Computed values

ZrPtS4 (P2/m), -3% biaxial strain in the (100) plane; SevenNet-l3i5+D3(BJ) (machine-learned potential); V/N: 19 Å3/atom